{"formula": "As replacing Ga near the interface between an Al2O3 overlayer and cation-terminated In0.5Ga0.5As(001)", "case": "3.1 Å deep in In0.5Ga0.5As, from interface 1 at its cation-terminated top (001) face bordering Al2O3", "xc": "DFT-HSE06", "remark": "one site in one model; the defect moves or rebonds away from this site; this method missed its lab check", "transition level above valence band of In0.5Ga0.5As (+1/0) [eV]": 0.43}
{"formula": "bare (110) face of InP", "case": "reaction As(CH3)3(g) → As(CH3)2* + CH3* (dissociative adsorption; As(CH3)2 goes to the P atom and CH3 to the In atom) at two bonded surface atoms (bare In and bare P), lateral cell size 1.47 nm²", "xc": "r2SCAN+rVV10", "As-P distance at the transition state (a bond that the reaction forms) [Å]": 3.00, "C-In distance at the transition state (a bond that the reaction forms) [Å]": 2.33, "As-C distance at the transition state (a bond that the reaction breaks) [Å]": 2.75}
{"formula": "amorphous In-Zn oxide (In:Zn = 1:3)", "case": "Zn atom (bonded to 4 O; 2.41 Å from the defect) at an O vacancy (charge +2; the missing O was bonded to 2 In and 2 Zn; nearest metals Zn at 2.3 Å, Zn at 2.4 Å, In at 2.5 Å, In at 2.6 Å and Zn at 2.9 Å)", "xc": "LAK on r2SCAN geometries", "remark": "such values missed their lab check; a learned potential made the glass", "quadrupole coupling C_Q of ⁶⁷Zn [MHz]": 37.4}
{"formula": "amorphous Ga-Zn mixed oxide with a molar Ga-to-Zn ratio of 5:1", "case": "Ga atom (neighbours O at 1.82, 1.84 and 1.95 Å; H at 1.55 Å; nearest metal Ga at 3.12 Å; 1.55 Å from the defect) at an O vacancy holding one H (charge +1; as H on metal; the missing O was bonded to 3 Ga; nearest metals Ga at 1.8 Å, Ga at 2.1 Å, Ga at 2.9 Å, Ga at 3.1 Å and Ga at 3.7 Å)", "xc": "HSE06 on r2SCAN geometries", "remark": "such values missed their lab check; a learned potential made the glass; includes a lasting rearrangement of the glass", "quadrupole coupling C_Q of ⁷¹Ga [MHz]": -32.6, "field-gradient asymmetry η": 0.79}